DFT results

Crystal  Symmetry  System  Method  Remark  Result
InN₄Sc₃  Cmmm  -  r2SCAN+D3(BJ)  -  calculated largest energy gap near the Fermi level 1.099 eV; calculated gap between the highest occupied and lowest unoccupied levels 1.099 eV
Cd₃GeIn₂O₈  P1  -  PBEsol  -  calculated largest energy gap near the Fermi level 0.303 eV; calculated gap between the highest occupied and lowest unoccupied levels 0.303 eV
LiBH4  Ama2  neutral Li vacancy, 48-atom cell  PBEsol  doubtful  calculated largest energy gap near the Fermi level 5.221 eV
AgBSe₂  P1  -  GW (G0W0 from r2SCAN)  -  calculated largest energy gap near the Fermi level 1.705 eV; calculated gap between the highest occupied and lowest unoccupied levels 1.705 eV
AgCl₆KRu  P312  -  HSE06  doubtful: the run may have ended in a false, metastable or unconverged electronic or spin state  calculated largest energy gap near the Fermi level 0.986 eV; calculated gap between the highest occupied and lowest unoccupied levels 0.000 eV; maximum local spin moment 1.328 Bohr magnetons
half-Heusler GePtTi  -  sodium substituting for platinum (Na_Pt), 1 in every 8 substituted  HSE06  -  calculated largest energy gap near the Fermi level 0.660 eV; net magnetic moment of the simulation cell (spin only) 1 Bohr magnetons; maximum local spin moment 0.239 Bohr magnetons
FOP  P2₁  neutral vacancy on the oxygen sublattice (V_O), 36-site supercell  HSE06+D3  -  calculated largest energy gap near the Fermi level 4.228 eV; calculated gap between the highest occupied and lowest unoccupied levels 4.228 eV
Mg₇O₈Zn  Pmmm  phosphorus substituting for oxygen (P_O) (site 1 of 4), 1 in every 16 substituted  HSE06  doubtful: a hybrid seldom loses a moment, so this one has probably kept a false state from its start  calculated largest energy gap near the Fermi level 3.044 eV; calculated gap between the highest occupied and lowest unoccupied levels 0.000 eV; net magnetic moment of the simulation cell (spin only) 0.000 Bohr magnetons; maximum local spin moment 0.000 Bohr magnetons